r2SCAN gives nonacobalt octasulfide (Co₉S₈) (space group Fm3̄m) a minimum matching area on Ni(001) within 2% lattice mismatch of 48 Å².

r2SCAN gives Be₄Co₃S₇ (space group C2) a minimum matching area on Ni(001) within 2% lattice mismatch of 230 Å² and a strain ε at the optimal simple lattice match with Ni(001) of 12.2 %.